HPb2PF10 (space group P-1), O substituting for F (site 3 of 5), 5% O / GW (G₀W₀@r²SCAN) / calculated HOMO-LUMO gap: 4.476 eV
BaSrCrNbO6 (space group F-43m) / PBEsol+SOC (remark: not the ground state) / maximum local spin moment: 2.645 μ_B / maximum absolute m_orb over all atomic sites: 0.037 μ_B
Cr2NbMoN4(11-20) surface (space group P3m1), 4.2 Å thin film / DFT-PBEsol / average nearest-neighbor distance: 1.961 Å / slab thickness d between the centres of the outermost atoms: 2.768 Å / minimum distance between any two atoms: 1.830 Å
MgZn2S3 (space group P31m) / PBE0 / calculated max. energy gap near E_F: 4.375 eV / calculated HOMO-LUMO gap: 4.375 eV
SnCoGe(110) surface (space group F-43m), 10.4 Å thin film / MACE-MPA-0 (machine-learned potential) / γ_surf: 0.95 J/m²
TaAu2Cu(110) surface (space group P4mm), 4.1 Å thin film / MS-PBEl (remark: doubtful) / E_vac − E_F: 4.43 eV
L12 TiPt3, palladium substitutional on titanium, 1 out of 8 / DFT-HSE06 / energy of substitution: 2.97 eV
TiCo2Pt (space group P42/mmc), scandium substitutional on titanium, 1 out of 8 / PET-OMat-S (machine-learned potential) / energy of substitution: 0.36 eV
Zr4N5(100) surface (space group I4/m), 10.8 Å thin film / DFT-r2SCAN / electronic density of states near the Fermi level (within about 0.2 eV): 0.156 states/eV per atom
BaPt4Si4, (100) thin film, ≈13-Å-thick layer with the outermost Pt substituted by Cu, indices in the ordered crystal's lattice basis / DFT-HSE06 / electronic density of states near the Fermi level (within about 0.2 eV): 0.170 states/eV per atom
W2Fe3Al2 (space group R3m), Ni substituting for Fe (site 1 of 3), 1 in 12 / DFT-PBEsol (remark: doubtful) / cell spin magnetic moment: 0.458 μ_B / maximum local spin moment: 0.078 μ_B
Mg3CdAsSe2I (space group P1) / DFT-r2SCAN / ΔH_f: -1.02 eV per atom
Au8CuIn2(001) surface (space group Immm), 17.7 Å thin film / HISS / electronic density of states near the Fermi level (within about 0.2 eV): 0.267 states/eV per atom
Co4Pt3Pd2Ni (space group P4/mmm) / DFT-HSE06 (remark: doubtful: it includes the strain energy of another functional's geometry) / ΔH_f: -0.33 eV per atom
Ba2AlSiP (space group P21/m), (010) surface, 4.3 Å film / HSE12 / electron affinity: 1.31 eV
In3Al6BC2 (space group C2/m) / SevenNet-l3i5 (machine-learned potential) / compression modulus: 61 GPa